Calculated properties

According to DFT-PBEsol, Ag substituting for Al at the Σ3 (111)[1-10] symmetric tilt grain boundary in NiAl with the CsCl structure (one solute atom per 0.57 nm²) (remark: not checked against measurements) has a segregation energy from a substitutional site in bulk NiAl (negative if bound) (most stable site) of -0.33 eV.